Computed values

| Compound | Space group | Functional | Remark | Electron effective mass [m0] |
|---|---|---|---|---|
| K3AgCl4 (potassium silver chloride) | Cmmm | DFT-r2SCAN | - | 0.46 |
| ordered MgSe0.5S1.5 | Pm | DFT-PBEsol | doubtful: it relaxed to a cell whose proportions differ from the given one's by over 8% | 0.23 |
| Ca3S2Te | P-3m1 | DFT (LDA) | - | 0.39 |
| ordered Cd0.8Hg0.2Se0.2Te0.8 | I-4 | TM | - | 0.05 |
| Zn2OS | I-42d | AM05 | - | 0.16 |
| HgCd5S2Te4 | P3m1 | DFT-r2SCAN | - | 0.08 |
| MgCdZn4Te6 (magnesium cadmium zinc telluride) | Pmm2 | DFT-PBEsol | - | 0.09 |
| SnPbHf2O6 (tin lead hafnium oxide) | R3m | TASK | - | 0.42 |
| AlInSi2O7 | C2 | DFT (LDA) | - | 0.45 |
| Fr2Ag3I2Br3 | C2/m | DFT-r2SCAN | - | 0.29 |
| Al2B4AsP5 | Cm | r²SCAN+rVV10 | doubtful | 0.38 |
| NbCoSi (niobium cobalt silicide) | F-43m | DFT (LDA) | - | 0.21 |
| KAlSe2 (potassium aluminum selenide) | I-42d | DFT-PBEsol | - | 0.25 |
| Mg2AlBiO6 (magnesium aluminum bismuth oxide) | R3 | AM05 | - | 0.40 |
| MgZn5Te6 (magnesium zinc telluride) | P3m1 | DFT-r2SCAN | - | 0.13 |
| SnSeS4 | P2/m | rVV10 | - | 0.32 |